Calculations on Cd2SeTe (Pmn21) with HSE06@PBE yield a calculated bandgap of 1.10 eV.